DFT results

## short-circuited Pt(111)/wurtzite Al0.67Sc0.33N(0001)/Pt(111) capacitor, 8 cation planes thick, ordered alloy with zigzag chains of the rarer cation, fcc Pt strained to fit the film, abrupt single-domain model, polarized from bottom to top, with one added N atom in the layer of cation plane 6 from the bottom, one per 55 Å², neutral cell
r2SCAN+rVV10 results
remark: not checked against measurements
distance from the added N to the nearest Sc (after relaxation): 2.10 Å
distance from the added N to the nearest N (after relaxation): 1.38 Å
distance from the added N to the nearest Al (after relaxation): 1.82 Å